DFT results

## rhombohedral V$_3$Co$_2$Ga$_2$ (#166), molybdenum incorporated on the vanadium sublattice (next to 4 Co, 6 Ga and 4 V), 1 out of 12
MACE-MPA-0 (machine-learned potential) results
substitution energy: 0.33 eV

## alpha-Sn (#227), copper at a substitutional site, 1 out of 32
LDA results
remark: doubtful
substitution energy: 1.50 eV